DFT results

Crystal & Space group & Case & Functional & Remark & Surface energy [J/m2] \\
\hline
La2Ni2Ga3Al & Cmmm & (100) surface, 10.6 Å film & r²SCAN & doubtful: it includes the strain energy of another functional's geometry & 1.4 \\